Calculated properties

Within DFT-r2SCAN, AgIn5Te4Se4 (P-42m) (remark: By 300 K the gap moves by over half of itself, which is too much for a theory of second order) is found to have a band edge's slope at 300 K (valence edge at a fixed lattice) of 0.26 meV/K, a band edge's zero point shift (valence edge at a fixed lattice) of 29 meV and a band edge's shift at 300 K (valence edge at a fixed lattice) of 93 meV.
cristobalite-like BPO4 was studied in DFT-r2SCAN, where its band edge's slope at 300 K (conduction edge at a fixed lattice) equals -0.39 meV/K, its band edge's zero point shift (conduction edge at a fixed lattice) equals -355 meV and its band edge's shift at 300 K (conduction edge at a fixed lattice) equals -416 meV.
Within DFT-r2SCAN, Cs2PdI2Cl4 (I4/mmm) is found to have a band edge's slope at 300 K (conduction edge at a fixed lattice) of -0.23 meV/K, a band edge's zero point shift (conduction edge at a fixed lattice) of -43 meV and a band edge's shift at 300 K (conduction edge at a fixed lattice) of -95 meV.
Within DFT-r2SCAN, MoO3 (Pna2_1) is found to have a band edge's slope at 300 K (conduction edge at a fixed lattice) of -0.11 meV/K, a band edge's zero point shift (conduction edge at a fixed lattice) of -205 meV and a band edge's shift at 300 K (conduction edge at a fixed lattice) of -224 meV.
Within DFT-r2SCAN, Zr2N2S (P6_3/mmc) is found to have a band edge's slope at 300 K (valence edge at a fixed lattice) of 0.01 meV/K, a band edge's zero point shift (valence edge at a fixed lattice) of 47 meV and a band edge's shift at 300 K (valence edge at a fixed lattice) of 45 meV.
CoSb2-type RhP2 was studied in DFT-r2SCAN, where its band edge's slope at 300 K (valence edge at a fixed lattice) equals 0.14 meV/K, its band edge's zero point shift (valence edge at a fixed lattice) equals 38 meV and its band edge's shift at 300 K (valence edge at a fixed lattice) equals 63 meV.
SrAl2O4 (P2_1) was studied in DFT-r2SCAN, where its band edge's slope at 300 K (valence edge at a fixed lattice) equals 0.79 meV/K, its band edge's zero point shift (valence edge at a fixed lattice) equals 425 meV and its band edge's shift at 300 K (valence edge at a fixed lattice) equals 571 meV.
Within DFT-r2SCAN, CdS (P6_3mc) is found to have a band edge's slope at 300 K (valence edge at a fixed lattice) of 0.21 meV/K, a band edge's zero point shift (valence edge at a fixed lattice) of 51 meV and a band edge's shift at 300 K (valence edge at a fixed lattice) of 97 meV.
Ag2CdSiTeS3 (Cm) was studied in DFT-r2SCAN, where its band edge's slope at 300 K (conduction edge at a fixed lattice) equals -0.18 meV/K, its band edge's zero point shift (conduction edge at a fixed lattice) equals -33 meV and its band edge's shift at 300 K (conduction edge at a fixed lattice) equals -73 meV.
Within DFT-r2SCAN, Al2Te2IBr (Cm) is found to have a band edge's slope at 300 K (conduction edge at a fixed lattice) of -0.21 meV/K, a band edge's zero point shift (conduction edge at a fixed lattice) of -45 meV and a band edge's shift at 300 K (conduction edge at a fixed lattice) of -92 meV.
Within DFT-r2SCAN, spinel ZnGa2O4 is found to have a band edge's slope at 300 K (conduction edge at a fixed lattice) of -0.21 meV/K, a band edge's zero point shift (conduction edge at a fixed lattice) of -134 meV and a band edge's shift at 300 K (conduction edge at a fixed lattice) of -163 meV.
chalcopyrite CdSnP2 was studied in DFT-r2SCAN, where its band edge's slope at 300 K (valence edge at a fixed lattice) equals 0.08 meV/K, its band edge's zero point shift (valence edge at a fixed lattice) equals 17 meV and its band edge's shift at 300 K (valence edge at a fixed lattice) equals 32 meV.
wurtzite-derived ZnSiN2 was studied in DFT-r2SCAN, where its band edge's slope at 300 K (valence edge at a fixed lattice) equals 0.22 meV/K, its band edge's zero point shift (valence edge at a fixed lattice) equals 183 meV and its band edge's shift at 300 K (valence edge at a fixed lattice) equals 219 meV.
Within DFT-r2SCAN, baddeleyite (ZrO2) is found to have a band edge's slope at 300 K (conduction edge at a fixed lattice) of -0.12 meV/K, a band edge's zero point shift (conduction edge at a fixed lattice) of -219 meV and a band edge's shift at 300 K (conduction edge at a fixed lattice) of -229 meV.
Within DFT-r2SCAN, HgP2 (R3m) is found to have a band edge's slope at 300 K (conduction edge at a fixed lattice) of -0.13 meV/K, a band edge's zero point shift (conduction edge at a fixed lattice) of -44 meV and a band edge's shift at 300 K (conduction edge at a fixed lattice) of -63 meV.
orthorhombic antiperovskite Sr3SiO was studied in DFT-r2SCAN, where its band edge's slope at 300 K (valence edge at a fixed lattice) equals -0.05 meV/K, its band edge's zero point shift (valence edge at a fixed lattice) equals 17 meV and its band edge's shift at 300 K (valence edge at a fixed lattice) equals 0.00 meV.